compound  space group  system  functional  volume per atom [Å3/atom]
ordered LaIn₀.₅Al₀.₅  P4/mmm, tetragonal  -  SCAN  29.1
AuPd  P3m1  -  rev-vdW-DF2  16.4
Sr₂PdCuN  P4/mmm, tetragonal  -  r2SCAN  20.7
KAgO₂  Cmcm, orthorhombic  -  LDA  17.1
InGa₅Sb₆  R3, rhombohedral  (0001) in-plane biaxial strain of -1%  LDA  28.3
TiSnPtS₆  R3, rhombohedral  at a pressure of 6 GPa  r2SCAN+D3(BJ)+SOC  18.4
BaPdLiGa  R3m  -  PBEsol  23.6
Mg₂SnZnO₄  Pmm2, orthorhombic  -  r2SCAN  11.9